DFT results

At the r2SCAN and HSE06 level, Hg-1212 (Hg-1212) shows a total (electronic + ionic) dielectric constant of 11.2.
According to r²SCAN, YScO3 [P63/mmc] has a total (electronic + ionic) dielectric constant of 20.1. In experiments on YScO3 (amorphous), the static permittivity is 17 (film).
According to r²SCAN, Al2Ag2SeS3 [C2] has a total (electronic + ionic) dielectric constant of 7.9.
According to r²SCAN, Tl3BS3 [P21/m] has a total (electronic + ionic) dielectric constant of 23.8.
According to r²SCAN, AuRbO2 [Cmcm] has a total (electronic + ionic) dielectric constant of 5.8.
At the r2SCAN and HSE06 level, PdGdKO3 [C2/m] shows a total (electronic + ionic) dielectric constant of 13.1.
At the r²SCAN level, ReNaKH9 [Pnma] shows a total (electronic + ionic) dielectric constant of 6.9.
At the r²SCAN level, Ba3P3N7 [P2/c] shows a total (electronic + ionic) dielectric constant of 13.1.
According to r²SCAN, Y3LaO6 [Ia-3] has a total (electronic + ionic) dielectric constant of 14.9.
At the r²SCAN level, sodium tetratitanate (Na2Ti4O9) [C2/m] (remark: has imaginary modes) shows a total (electronic + ionic) dielectric constant of 24.0.
At the r²SCAN level, Ti2Ca3O7 [Imm2] shows a total (electronic + ionic) dielectric constant of 76.0. In the lab, Ti2Ca3O7 (Cmc21) shows a static permittivity of 46 (ceramic, microwave frequency).
At the r2SCAN+U and HSE06 level, Ba2MnGe2O7 [P-421m] shows a total (electronic + ionic) dielectric constant of 9.1.